DFT results

We ran r²SCAN on V2MoAl (space group P42/mmc) (-1.5% uniaxial strain along [110]) and found that its atomic volume is 14.2 Å3/atom.
When LiNi2IO6 (space group R3, rhombohedral) is calculated with BEEF-vdW (remark: doubtful: it includes the strain energy of another functional's geometry), the E_f is -0.81 eV/atom.
When CO2 (space group R-3c, rhombohedral) (at 1 GPa) is calculated with PBEsol+D4, the theoretical direct gap Eg,dir is 6.722 eV.
We ran HSE on NbNiPt (space group Pma2, orthorhombic) (remark: doubtful: it includes the strain energy of another functional's geometry) and found that its E_f is -0.35 eV/atom.
When Hf8In (space group I4/mmm, tetragonal) (at the lattice parameters of Ti8In) is calculated with r²SCAN, the theoretical VBM–CBM gap is 0.00 eV.
We ran SCAN on AsTe (space group Fm-3m) (+3.6% shear strain between [001] and [110]) (remark: doubtful: the k-mesh, or the interpolation on it, may be too coarse) and found that its strain-induced change in total energy is 0.666 meV per atom and its shearing stress (τ) is 0.362 GPa.
When LaLuSb2 (space group P4/mmm) is calculated with GGA-PBEsol, the incompressibility is 61 GPa.
We ran PBEsol+DMFT on RuZrVN2 (space group R3m, rhombohedral) and found that its theoretical VBM–CBM gap is 0.00 eV.
When Hf3PtS4Te4 (space group P2/m) is calculated with r2SCAN+rVV10, the average DOS within approximately ±0.4 eV of the Fermi level is 0.258 states/eV per atom.
When MgMnRu4Ga2 (space group Immm, orthorhombic) is calculated with OFR2, the total magnetic moment per atom is 0.24 Bohr magnetons per atom.
We ran r²SCAN on ordered ZrPtSn0.25Ge0.25Si0.5 (space group Pm, monoclinic) (+2.4% [001] uniaxial strain, lateral dimensions fixed) and found that its hole effective mass (harmonic mean over directions) is 0.411 mₑ, its strain-induced change in total energy is 8.726 meV per atom and its tension-positive uniaxial stress is 5.734 GPa.
We ran SevenNet-0 (machine-learned potential) on Cs2RhBr5 (space group P4/mmm, tetragonal) and found that its G_VRH is 4.02 GPa, its Young's modulus (Voigt–Reuss–Hill average) is 10.54 GPa, its single-crystal elastic constant C11 is 13.26 GPa, its single-crystal elastic constant C12 is 3.35 GPa, its single-crystal elastic constant C13 is 6.83 GPa and its single-crystal elastic constant C33 is 32.94 GPa.
When Lu3O8 (space group P-62m) (on the lattice of U3O8) is calculated with GGA-PBEsol, the lowest zone-center optical phonon frequency (negative if imaginary) is -170.5 1/cm.
When monoclinic Cu2SiS3 (at 10 GPa) is calculated with HSE, the atomic volume is 16.1 Å3/atom.
When CaGeO3 wollastonite (space group P-1, triclinic) (+1.6% biaxial strain parallel to (001)) is calculated with HSE, the theoretical VBM–CBM gap is 5.26 eV.
When kawazulite (Bi2SeTe2) is calculated with optB88-vdW, the theoretical direct gap Eg,dir is 0.198 eV. When Bi2SeTe2 (R-3m) is measured, the band gap is 0.3 eV.
When double perovskite Sr2AlTaO6 (space group Fm-3m, cubic) (+2% [110] uniaxial strain, lateral dimensions fixed) is calculated with r²SCAN, the mean distance to the closest neighbouring atom is 2.099 angstrom, the min. Sr–1NN distance is 2.756 angstrom and the maximum first-shell Sr–neighbour separation r_max is 2.811 angstrom.
When Ni2SnSb (space group Amm2, orthorhombic) is calculated with mBEEF (remark: doubtful), the average DOS within approximately ±0.4 eV of the Fermi level is 0.454 states/eV per atom.
When ZrMo2SnSe8 (space group P2/m, monoclinic) (at 1 GPa) is calculated with HSE, the average DOS within approximately ±0.4 eV of the Fermi level is 0.206 states/eV per atom.
We ran non-SCC DFTB+LJ (tight binding) on C24H20Si (space group P-421c) and found that its theoretical direct gap Eg,dir is 5.217 eV.
We ran vdW-DF2 on MnPtCuAl (space group F-43m, cubic) (parallel spin configuration) and found that its average DOS within approximately ±0.4 eV of the Fermi level is 0.501 states/eV per atom, its spin polarisation near the Fermi level is -21.85 % and its largest on-site spin moment is 3.547 μB.
When EuCuBi (space group P63/mmc, hexagonal) is calculated with HSE, the average DOS within approximately ±0.2 eV of the Fermi level is 0.042 states/eV per atom, the spin polarisation near the Fermi level is 86.91 % and the largest on-site spin moment is 6.717 μB.
We ran r²SCAN on ordered ScHf2.5Zr0.5N4 (space group I4/mmm, tetragonal) (-1% biaxial strain parallel to (110)) and found that its out-of-plane strain ε⊥ for the (110) orientation is 0.419 %.
We ran r²SCAN on Ti2FeRuCo2Al2 (space group P-4m2) and found that its incompressibility is 211 GPa.